DFT results

hexagonal Pd$_{2}$Si by PBE → density of states within about 0.4 eV of the Fermi level 0.214 states/eV per atom
ordered Ir$_{2}$NiPdGe$_{1.5}$Si$_{2.5}$ (Pm, #6) by PBEsol → density 10.69 g/cm³, mean distance to the nearest neighbour 2.398 Å, lattice constant a 6.046 Å, lattice constant b 3.419 Å, lattice constant c 10.95 Å, β of the conventional cell 90.36 °